r2SCAN gives the Ta-decorated (001) Σ5 twist GB in BCC Mo (substituting for Mo, 2.01 solute atoms per nm²) a shortest Ta-Mo distance of 2.72 Å, a Bader charge of the Ta solute of 0.72 e and an expansion normal to the boundary, relative to the clean one of 0.05 Å.